SnMoO₄F₂ (Pmmm) by PET-OMAD-S (machine-learned potential) (remark: without LO-TO splitting) → highest zone-center phonon 926 cm-1
HgCdSeTe (Pmm2), on the lattice of HgZnSeTe by PET-OMat-S (machine-learned potential) (remark: without LO-TO splitting) → highest zone-center phonon 195 cm-1
Sr₂FeTeO₆ (Fm3̄m) by r2SCAN+rVV10 → largest spin moment on one atom 3.872 μB
NbW3S8, sheet, +2.4% uniaxial strain along a shortest lattice vector by DFT (PBE) → work function 5.8 eV